First-principles data

When a (100)-oriented surface of SrLaSi4 in I-4m2 (6.6 Å thick film) is calculated with MS-PBEl, the near-Fermi-level density of states (DOS, window half-width ≈ 0.2 eV) is 0.402 states/eV per atom.
We ran HSE on Ta4NbN5 in Cm and found that its near-Fermi-level density of states (DOS, window half-width ≈ 0.4 eV) is 0.027 states/eV per atom.
We ran r²SCAN on a (010)-oriented surface of Sn2Te5 in C2/m (8.6 Å thick film) and found that its calculated energy band gap is 0.82 eV.
We ran r²SCAN on nitrogen-site arsenic (next to 2 Al and 2 Ga) in InGaAl2N4 in Amm2 (1 of 32 replaced) and found that its ΔE_sub is 2.15 eV.
When copper-site chromium (next to 4 Al and 4 Cu) in D03 Cu3Al (1 of 24 replaced) is calculated with AM05, the near-Fermi-level density of states (DOS, window half-width ≈ 0.4 eV) is 0.320 states/eV per atom, the spin polarization ratio near the Fermi energy is -14.62 % and the largest atomic spin magnetic moment is 2.820 μ_B.
We ran GGA-PBEsol on CoPd in P2_1/m and found that its lattice parameter a is 2.628 angstrom, its unit-cell edge length b is 3.998 angstrom, its c is 5.018 angstrom, its density is 10.80 g/cm³, its mean nearest-neighbor separation is 2.453 angstrom and its mean Pd–neighbor distance (13 nearest neighbors) is 2.681 angstrom.
We ran GGA-PBEsol on tungsten-site copper in WAl5 in P6_322 (1 of 6 replaced) and found that its ΔE_sub is 1.81 eV.
We ran r²SCAN on a (001)-oriented surface of Ti3V2N4 in C2/m (12.4 Å thick film) and found that its calculated energy band gap is 0.00 eV.
We ran r2SCAN+rVV10 on the (11-20) surface of MnNiF6 in R-3 (9.9 Å film) and found that its net spin moment is 0.62 μB/atom.
When the (10-10) surface of Sr3AuIn3Ge2 in P-62m (13.0 Å film) is calculated with vdW-DF3-opt2, the workfunction is 3.06 eV.
We ran HSE on a (010) film of TiCoNi2Al2 (about 12 Å thick (on the ordered crystal's own axes)) and found that its calculated energy band gap is 0.00 eV.
We ran PBEsol+D3(BJ) on a (11-20)-oriented surface of InAuSb2 in P3m1 (4.3 Å thick film) and found that its near-Fermi-level density of states (DOS, window half-width ≈ 0.2 eV) is 0.775 states/eV per atom.
When the (110) surface of MgCN2 in I-42d (12.6 Å film) is calculated with HISS (remark: doubtful: the cells may differ in a second way, such as a distortion that only some of them made, so their differences needn't come from the stated change), the ionisation energy is 7.67 eV.
We ran HSE on antimony-site germanium in Sr2Rh5Sb4 in Fmmm (1 of 12 replaced) (remark: doubtful: it includes the strain energy of another functional's geometry) and found that its ΔE_sub is -0.60 eV.
We ran GGA-PBEsol on aluminum-site copper in AlB2 in P6/mmm (1 of 18 replaced) (remark: doubtful) and found that its ΔE_sub is 0.75 eV.
When the (11-20) surface of W2Al in P-3m1 (6.6 Å film) is calculated with r2SCAN+SOC, the near-Fermi-level density of states (DOS, window half-width ≈ 0.2 eV) is 0.517 states/eV per atom.